Computed values

PET-OMat-S (machine-learned potential) predicts that trigonal In2PAs [P3m1, no. 156] (-1% uniaxial strain along [0001]) (remark: without LO-TO splitting) has a top optical phonon of 290 cm⁻¹.
MACE-MPA-0 (machine-learned potential) predicts that orthorhombic Hf2ZrGeO8 [Cmmm, no. 65] has an energy of formation of -3.1 eV per atom.